First-principles data

[RPBE] CO/Mo(110), clean surface, molecular adsorption, coverage 0.89 nm⁻²: shortest bond from adsorbate C to surface Mo = 2.01 Å